Computed values

We ran HISS on the (10-10) facet of MgZn5Se4Te2 (P31m) (6.2 Å thick) and found that its ionisation energy is 6.8 eV.

We ran r2SCAN+rVV10 on the (110) facet of SiSn (I2_13) (10.1 Å layer with hydrogen surface passivation) and found that its ionisation energy is 4.6 eV.

We ran HSE on the (100) facet of CsNaHgTe2 (I-4m2) (7.1 Å thick) and found that its ionisation energy is 4.4 eV.

When a sheet of GeAs2 (Pbam) (2 layers) is calculated with HSE06+D3(BJ), the ionisation energy is 5.3 eV.

We ran DFT-LDA on a slab model of the (100) surface of Y2Ge3N4O3 (slab thickness of about 8 Å, indexed in the ordered cell, N atoms nearest the surface replaced with P) and found that its ionisation energy is 5.4 eV.

We ran HISS on a slab model of the (11-20) surface of K2CuCoH6 (slab thickness of about 11 Å, indexed in the ordered cell, H atoms nearest the surface replaced with Cl) and found that its ionisation energy is 6.6 eV.

We ran r2SCAN+D3(BJ) on a nanosheet of AgInP2Se6 (P-31c) (4L) and found that its ionisation energy is 5.6 eV.

When the (11-20) facet of MgCdZnSe3 (P3m1) (6.2 Å thick) is calculated with HISS, the ionisation energy is 6.6 eV.